First-principles data

At the DFT (r2SCAN) level, RuNiS4 (P21/c, #14) shows a bulk modulus B_0 of 130 GPa.